Calculated properties

orthorhombic Ca2MgCdF8 (Pmm2); r²SCAN (remark: doubtful: it includes the strain energy of another functional's geometry); ΔE_mix vs. Pmmn CaCdF4 and Pmmn CaMgF4 7.185 meV per atom